Calculations on a Ga atom (bonded to 4 O; 3.25 Å from the defect) at an O vacancy holding one H (charge +1; as H on metal; the missing O was bonded to 2 In and 1 Ga; nearest metals Ga at 1.8 Å, In at 2.3 Å, In at 2.4 Å, Ga at 3.3 Å and Zn at 3.4 Å) in low-density non-crystalline InGaZnO$_{4}$ (mass density 4.75 g/cm³) with HSE06 on r2SCAN geometries (remark: such values missed their lab check; a learned potential made the glass; the sign means little, as η is near 1) yield a NQCC C_Q for Ga-71 of -14.9 MHz.